First-principles data

Crystal & Symmetry & Case & Functional & Remark & Result \\
\hline
CoSn2 & I4/mcm & Ti substituting for Sn, 1 in 16 & r2SCAN & - & density of electronic states g(E) within roughly 0.4 eV on either side of the Fermi level 0.522 states/eV per atom \\
Zr6FeGa2 & P-62m & Ge substituting for Ga, 1 in 6 & PBEsol & - & density of electronic states g(E) within roughly 0.4 eV on either side of the Fermi level 1.016 states/eV per atom \\
PdCuSn$_{4}$ & Fmmm & Cd$_{Cu}$ center, 1 out of 4 & HSE12 & - & density of electronic states g(E) within roughly 0.4 eV on either side of the Fermi level 0.328 states/eV per atom \\
In$_{3}$Al$_{2}$As$_{5}$ & C2/m & V$_{As}^{0}$ center (site 2 of 3), 30-atom host supercell & r2SCAN+D4 & - & density of electronic states g(E) within roughly 0.4 eV on either side of the Fermi level 0.300 states/eV per atom \\
LaPdCuZn & R3m & - & PBEsol & - & density of electronic states g(E) within roughly 0.4 eV on either side of the Fermi level 0.591 states/eV per atom \\
Ca4Cu3Al & Pmm2 & Pt substituting for Cu (site 1 of 3), 1 in 12 & r2SCAN & - & density of electronic states g(E) within roughly 0.4 eV on either side of the Fermi level 0.611 states/eV per atom \\
CaMg8 & I4/mmm & Li substituting for Mg (next to 1 Ca and 11 Mg), 1 in 24 & r2SCAN & - & density of electronic states g(E) within roughly 0.4 eV on either side of the Fermi level 0.453 states/eV per atom \\
Ti$_{2}$C & P$\bar{3}$m1 & C$_{i}^{0}$ center, 27-atom host supercell & r2SCAN & - & density of electronic states g(E) within roughly 0.4 eV on either side of the Fermi level 0.643 states/eV per atom \\
ZnAl$_{5}$S$_{8}$ & F$\bar{4}$3m & - & r2SCAN+SOC & doubtful & density of electronic states g(E) within roughly 0.4 eV on either side of the Fermi level 0.153 states/eV per atom \\
Mg5Ag2Zn & Pbam & Cu substituting for Zn, 1 in 4 & HSE06 & - & density of electronic states g(E) within roughly 0.4 eV on either side of the Fermi level 0.255 states/eV per atom \\
L12 TiPt$_{3}$ & Pm$\bar{3}$m & Fe$_{Pt}$ center, 1 out of 24 & HSE06 & - & density of electronic states g(E) within roughly 0.4 eV on either side of the Fermi level 0.301 states/eV per atom; spin polarization around the Fermi energy -53.64 %; largest atomic spin magnetic moment 3.059 μB \\
SrSn2 & P-3m1 & Pb substituting for Sn, 1 in 18 & PBEsol & - & density of electronic states g(E) within roughly 0.4 eV on either side of the Fermi level 0.144 states/eV per atom \\
CaMg$_{6}$Y & P$\bar{6}$m2 & Y$_{Mg}^{0}$ center (site 1 of 2), 48-atom host supercell & r2SCAN+SOC & - & density of electronic states g(E) within roughly 0.4 eV on either side of the Fermi level 0.659 states/eV per atom \\
La$_{2}$Ag$_{3}$CuAl$_{4}$ & P$\bar{4}$m2 & La$_{Al}^{0}$ center (site 1 of 3), 40-atom host supercell & PBEsol & - & density of electronic states g(E) within roughly 0.4 eV on either side of the Fermi level 0.626 states/eV per atom \\
Rh$_{2}$Al$_{5}$ & P6$_{3}$/mmc & Co$_{Rh}$ center (9-fold site), 1 out of 8 & HSE06 & - & density of electronic states g(E) within roughly 0.4 eV on either side of the Fermi level 0.117 states/eV per atom \\
SrPd$_{4}$Bi$_{2}$ & I4/mcm & - & PBEsol & - & density of electronic states g(E) within roughly 0.4 eV on either side of the Fermi level 0.504 states/eV per atom \\